- rubidium lead trichloride (Cm, no. 8): r2SCAN+rVV10 volume per atom 33 Å3/atom
- YNb3O6 (Cm): DFT (r2SCAN) volume per atom 13 Å3/atom